Compound; Case; Method; Remark; ΔEB(Zn 1s, initial state) with respect to the pristine-film Zn average [eV]; Initial-state Zn 1s core-level binding energy shift relative to the same atom in the defect-free structure [eV]
amorphous InGaZnO4 of low density (5.53 g/cm³); "Zn atom (bonded to 4 O; 2.66 Å from the defect) at interstitial H (charge -1; as H on metal; nearest metals In at 1.7 Å, Zn at 2.7 Å, In at 2.7 Å, Zn at 3.9 Å and Ga at 3.9 Å)"; r2SCAN; "not checked against measurements; a learned potential made the glass; usually not the lowest form at this charge; includes a lasting rearrangement of the glass; without the cell's charged background, about 0.2 eV higher per unit of positive charge; with the core hole its sign may differ"; -0.10; -0.10